Computed values

Calculations on KCu4As2 (R-3m) (wavelength: 633, thickness: 10) with r²SCAN+rVV10 yield a minimum principal-axis plasma energy ħω_p,min of 0.42 eV, a width of the transparency window above the lowest plasmon of 0.00 eV, a power reflection coefficient at 633 nm of 38 %, a LSPR quality factor −ε′/ε″ (λ = 633 nm) of 0.00, a CIELAB lightness of 69 and a CIELAB red–green component of -4.

With r²SCAN+rVV10, we obtain for BiTh2N2 (I4/mmm) a minimum principal-axis plasma energy ħω_p,min of 0.32 eV, an integrated solar absorptance A_sol of an optically flat surface of 57 %, a LSPR quality factor −ε′/ε″ (λ = 633 nm) of 0.00 and a power reflection coefficient at 633 nm of 15 %.